Crystal; System; Theory; Remark; Equilibrium length of the newly formed F-Mg bond in the optimized product structure [Å]; Equilibrium length of the newly formed P-O bond in the optimized product structure [Å]
MgO(100) at zero adsorbate coverage; ligand transfer O* + PF5 → O-PF4* + F*, which hands F to a top Mg atom (originally bonded to 5 O), 1.41 nm² cell; r²SCAN+rVV10; includes a rearrangement of the surface; 2.02; 1.53